AM05 gives Pb replacing In (PbIn) in Hf3InN (space group Cmcm) (1 out of 6) a density of states within about 0.4 eV of the Fermi level of 0.495 states/eV per atom. r2SCAN predicts that MgMn2Pd5 (space group C2/m) has a density of states within about 0.4 eV of the Fermi level of 0.307 states/eV per atom and a largest spin moment on one atom of 4.202 μB. MACE-MPA-0+D3(BJ) (machine-learned potential) predicts that Ca6Si2SO (space group C2/m) has a volume of 23 Å³/atom. HISS gives CsScMnBr6(11-20) (space group P312) (t_film = 3.4 Å) a net magnetic moment of 0.6 μB/atom. r²SCAN-L gives Cs2MgZnAg2S4 (space group C222) a volume of 27 Å³/atom. r²SCAN+rVV10 predicts that the (101) surface of Zr4CuGa (space group P4/mcc) (6.1 Å film) has a density of states within about 0.2 eV of the Fermi level of 1.184 states/eV per atom. HSE06 gives MgSc5Zn4(101) (space group P4/mmm) (t_film = 9.7 Å) a density of states within about 0.2 eV of the Fermi level of 0.636 states/eV per atom. PBEsol predicts that Na4TlI5 (space group Immm) has a lowest optical phonon at the zone centre (negative if imaginary) of 24.04 cm⁻¹. PET-OMAD-S (machine-learned potential) gives Ta replacing Zr (TaZr) in CaZr2Pd9 (space group P4/mmm) (1 out of 4) a substitution energy of 1.2 eV. HSE06 gives BaZnOS(100) (space group Pca21) (t_film = 15.6 Å) a surface energy of 0.3 J/m2. r2SCAN gives Au replacing Ir (AuIr) (site 3 of 3) in Ca2Ir5B4 (space group Fmmm) (1 out of 15) a substitution energy of 1.7 eV. PET-OMat-S (machine-learned potential) predicts that TiNi6Al (space group P4/mmm) has a volume of 11 Å³/atom.